DFT results

At the r2SCAN+rVV10 level, PtBi3 in P21/m shows a V/N of 28 Å^3/atom.

According to r2SCAN, Sc3Pu(BO3)4 in C2 has a V/N of 11 Å^3/atom.

At the r2SCAN level, Ti6VTe2 in P-62m shows a V/N of 18 Å^3/atom.

At the r2SCAN level, HfPd5 in C2/m shows a V/N of 16 Å^3/atom.

According to r2SCAN+rVV10, Cs4CuAgP2 in C2/m has a V/N of 33 Å^3/atom.

According to r2SCAN+rVV10, InGaCl3 in P21/c has a V/N of 29 Å^3/atom.

At the r2SCAN+rVV10 level, Li4MnSn2Se7 in Cc shows a V/N of 25 Å^3/atom.

At the r2SCAN level, Ag3Au5 in Cmmm shows a V/N of 17 Å^3/atom.

At the r2SCAN level, IrZn3 in I4/mmm shows a V/N of 14 Å^3/atom.

At the r2SCAN level, Y11Pt4Ga9 in Cmmm shows a V/N of 22 Å^3/atom.

According to r2SCAN, Ag5Au in P-62m has a V/N of 17 Å^3/atom.

According to r2SCAN, Sr2Pd9Sn4 in P-3m1 has a V/N of 20 Å^3/atom.